DFT results

* gas-phase protolysis Rh(MeCp)(chd) + HBr → Rh(chd)Br + MeCpH, MeCpH: 1-methylcyclopentadiene, chd: 1,3-cyclohexadiene: ωB97X-D3(BJ) reaction entropy change ΔS at 298 K and a pressure of 1 bar 49.6 J/(mol K), zero-point energy difference (products minus reactants) 8.8 kJ/mol
* the gas-phase reaction ZrBr4 + NH3 → ZrBr3(NH2) + HBr: PBE0-D3(BJ) (remark: not checked against measurements) molar reaction entropy Δ_rS_m at 298 K and 1 bar 31 J/(mol K)
* the gas-phase ligand exchange WH(O)F3 + SiH4 → WH2(O)F2 + SiH3F: ωB97X-D3(BJ) reaction entropy change ΔS at 298 K and a pressure of 1 bar 18.0 J/(mol K), zero-point energy difference (products minus reactants) 3.9 kJ/mol
* gas-phase protolysis TiCpCl3 + N2H4 → Ti(NH2NH)Cl3 + CpH: ωB97X-D3(BJ) reaction entropy change ΔS at 298 K and a pressure of 1 bar 7.2 J/(mol K), zero-point energy difference (products minus reactants) -6.8 kJ/mol
* reaction NbF5(g) + Si2H6(g) → Nb(SiH3)F4(g) + SiH3F(g): ωB97X-D3(BJ) reaction entropy change ΔS at 298 K and a pressure of 1 bar 15.4 J/(mol K)
* the gas-phase abstraction Hf(CH3O)4 + Br → Hf(CH3O)3(HCHO) + HBr: ωB97X-D3(BJ) reaction entropy change ΔS at 298 K and a pressure of 1 bar 61.0 J/(mol K), zero-point energy difference (products minus reactants) -22.4 kJ/mol
* gas-phase proton-transfer reaction Si(OCH3)4 + N2H4 → Si(NHNH2)(OCH3)3 + CH3OH: ωB97X-D3(BJ) reaction entropy change ΔS at 298 K and a pressure of 1 bar 14.4 J/(mol K), zero-point energy difference (products minus reactants) -2.8 kJ/mol
* the gas-phase protolysis W(NH2)2Cl4 + NH3 → W(NH2)3Cl3 + HCl: ωB97X-D3(BJ) reaction entropy change ΔS at 298 K and a pressure of 1 bar -5.1 J/(mol K), zero-point energy difference (products minus reactants) -4.7 kJ/mol